DFT (PBEsol) predicts that PtCoAl (#156) has an average DOS within approximately ±0.2 eV of the Fermi level of 0.943 states/eV per atom, an average Fermi velocity of 2.824 10⁵ m/s, a spin polarization around the Fermi energy of -36.28 % and a largest atomic spin magnetic moment of 0.885 μ_B. DFT (PBEsol) predicts that AlInGa2O6 (P-3m1) has a K$_0$ of 198 GPa. DFT (r2SCAN) predicts that MnCoSb6 (C2/m) has an average DOS within approximately ±0.4 eV of the Fermi level of 0.336 states/eV per atom, a spin polarization around the Fermi energy of -74.55 % and a largest atomic spin magnetic moment of 2.592 μ_B. optB88-vdW gives TaSe$_2$ (#194) (remark: without LO-TO splitting) a top zone-centre optical mode of 250 cm⁻¹.